Calculated properties

Q: What does HSE06 give for Co on Zn's site in Zn4SeS3 (P-43m) (an ordered alloy)?
A: The Co–S nearest-neighbour bond length for charge 0 is 2.33 Å, the displacement of Co from the lattice site in charge state 0 is 0.01 Å, the Co–S nearest-neighbour bond length for charge -1 is 2.29 Å and the displacement of Co from the lattice site in charge state -1 is 0.18 Å.